DFT results

Within LAK, SrBe₂P₂ in I4/mmm, no. 139 is found to have a density of 3.27 g/cm³ and an energy above competing phases of -122 meV/atom.
ordered In₀.₅Ga₀.₅S in P6₃mc, no. 186 was studied in r2SCAN+rVV10, where its energy of formation equals -0.70 eV per atom.
Within r2SCAN, Ti₂NbGa in I4/mmm, no. 139 is found to have a volume of 16.5 Å³ per atom.
TbNiGa in P6̄2m, no. 189 was studied in PBE, where its energy of formation equals -0.62 eV per atom.